DFT results

r2SCAN + harmonic transition-state theory gives N_2O≡Si dangling bond near the Si(001)/Si4O5N2 interface (4.1 Å into the amorphous Si4O5N2 from interface 1, total charge 0, reaction: Si-F + H2O → Si-OH + HF) (remark: one path at one site in one model; an end point may not be fully relaxed; the path dips below its end; the products have a lower arrangement; only H's modes are counted; no tunnelling; not checked against measurements) a kr,H/kr,D at 125 °C of 3.2 and a kr,H/kr,D at 400 °C of 2.2.
ωB97M-V/C-PCM//B3LYP-D4 predicts that the breaking of the Ga-O bond in a cluster model of Ga2O3, Ga(OH)2(H2O)-OGa(OH)2(H2O), on reaction with HCl in the aqueous phase (3 further explicit waters, etchant at 1 mol/L, its parts already together, a path on which the metal first binds the new group) (remark: this method missed its lab check; includes the metal's uptake of water; the metal may hold too few waters; forms with a further bridge, which can be much lower, were left out) has a G(reactant complex) − G(separated reactants) at 25 °C of -42.0 kJ mol⁻¹, a Gibbs free energy change at 25 °C from the separated reactants to transition state 1 (Ga-Cl bond-forming step) of -13.7 kJ mol⁻¹, a G_rel of the intermediate after coordination of a new non-water ligand to the metal and before bond cleavage (25 °C, reference: separated reactants) of -61.9 kJ mol⁻¹, a ΔG of TS2 vs. separated reactants (Ga–O cleavage, 25 °C) of -36.1 kJ mol⁻¹ and a free energy of the product complex with respect to the isolated reactants at 25 °C of -36.4 kJ mol⁻¹.